Calculated properties

At the BEEF-vdW level, Bi2Te3-type indium(III) telluride (#166) shows an electronic DOS in a window of about ±0.4 eV centered on the Fermi energy of 0.353 states/eV per atom. At the GGA-PBEsol level, Cd substituting for In in Pd3Cu2In (C2/m) (1 in 6) shows an electronic DOS in a window of about ±0.4 eV centered on the Fermi energy of 0.305 states/eV per atom.